[GW (G0W0@r²SCAN)] half-Heusler TiRhSb (F-43m): calculated electronic band gap = 1.20 eV